ordered Sn₀.₂₅Si₀.₇₅ (space group R3m, no. 160), boron atom occupying a silicon lattice site (next to 3 Si and 1 Sn), substituted fraction x = 1/21 by GGA-PBEsol → cell parameter a 3.964 Å, lattice parameter c 19.85 Å, avg. dopant–NN distance (4 neighbors) 2.160 Å, ΔV_atom/V_atom -3.540 %
O₂Zr, (100) thin film, about 8 Å thick, with sulfur in place of the outermost oxygen by PBE0@PBE → electron affinity χ 4.3 eV
(010) NbSi₄Ti surface (space group Amm2, no. 38), slab thickness = 5.3 Å by GGA-PBEsol → work function φ 4.6 eV
MoTa (space group R3̄m, no. 166), neutral molybdenum-site vacancy (next to 6 Mo and 2 Ta), 32-site supercell by optB86b-vdW → DOS within ~0.4 eV of EF 0.859 states/eV per atom
(010) ordered Zr₀.₅Ti₀.₅Si surface (space group Pmc2₁, no. 26), slab thickness = 5.1 Å by GGA-PBE (remark: doubtful: it includes the strain energy of another functional's geometry) → surface energy σ 2.2 J m-2
t-HfO₂, titanium atom occupying a hafnium lattice site, +0.5% (001) epitaxial strain, dopant fraction 1/8 by GGA-PBEsol → cell parameter a 3.570 Å, lattice parameter c 5.021 Å, avg. dopant–NN distance (4 neighbors) 1.882 Å, ΔV_atom/V_atom -1.936 %
H₃KV (space group Pm3̄m, no. 221) by GGA-PBEsol → largest atomic spin magnetic moment 2.461 Bohr magnetons
MoAl12 (space group Im-3) by MACE-MPA-0 (machine-learned potential) → enthalpy of formation -0.1 eV atom⁻¹
ordered ZnGe₀.₅Si₀.₅N₂ (space group Pc, no. 7), neutral nitrogen-site vacancy (site 2 of 4), 32-site supercell by HSE06@PBE → theoretical largest gap near EF 1.806 eV, theoretical energy of the lowest unoccupied state relative to the highest occupied state 0.834 eV, net spin magnetization integrated over the cell 1 Bohr magnetons, largest atomic spin magnetic moment 0.138 Bohr magnetons
BiGeSbTe₄ (space group P2₁/m, no. 11), ultrathin sheet, 2-layer stack by DFT-LDA → theoretical band gap 0.5 eV [measured: bulk BiGeSbTe4 (trigonal, R-3m): band gap 0.2 eV]
CN₂Nb₂W (space group P3m1, no. 156), phosphorus atom occupying a nitrogen lattice site (next to 6 Nb), substituted fraction x = 1/8 by PW91 (remark: doubtful: it includes the strain energy of another functional's geometry) → substitutional energy 3.1 eV
orthorhombic TiNiSi (space group Pnma), (010) surface, 3.6 Å film by DFT-LDA → work function φ 4.6 eV
YLuO3 (space group P3m1) by HSE06@PBE → theoretical band gap 6.2 eV
CHfNNb (space group P3m1, no. 156), sulfur atom occupying a nitrogen lattice site, substituted fraction x = 1/9 by DFT-LDA → DOS within ~0.4 eV of EF 0.230 states/eV per atom
(001) NaCl-type GaN surface, slab thickness = 8.4 Å by PBEsol+D3 → electron affinity χ 4.6 eV [measured: GaN (P63mc): electron affinity 4.1 eV (n-type)]
(010) BaO₂Sn surface (space group P2₁/c, no. 14), slab thickness = 16.4 Å by GGA-PBE → E_vac − E_VBM 3.1 eV
(100) AsLiMn surface (space group P4/nmm, no. 129), slab thickness = 9.6 Å by GGA-PBE (remark: not the ground state) → work function φ 3.3 eV
(100) FePdSi₂Zr surface (space group I4̄m2, no. 119), slab thickness = 5.8 Å by GGA-PBE (remark: doubtful) → work function φ 4.4 eV
(100) Cu₂O₃Sr surface (space group Cmmm, no. 65), slab thickness = 7.8 Å by r2SCAN meta-GGA → theoretical Eg^dir 0.181 eV
(101̄0) 4H-CSi surface, 8.0-Å-thick slab passivated with hydrogen by r2SCAN meta-GGA → E_vac − E_VBM 5.2 eV
stishovite (O₂Si) (space group P4₂/mnm, no. 136), (001)-oriented surface, slab thickness = 6.7 Å by GGA-PBEsol → E_vac − E_VBM 6.8 eV [measured: O2Si (amorphous): ionisation energy 9.4 eV]
CdZnO2 (space group R3m) by r²SCAN+D3(BJ)-ATM → mean atomic volume 14 A^3/atom
CdHg2S3 (space group P3m1), (11-20) surface, 6.3 Å film by GGA-PBE → surface energy σ 0.3 J m-2
Zr2S3Te (space group P3m1), neutral S vacancy (site 1 of 3), 24-atom cell by PBE+D3(BJ) → average nearest-neighbor outward relaxation at the defect site 0.035 Å, max. displacement of host atoms 0.042 Å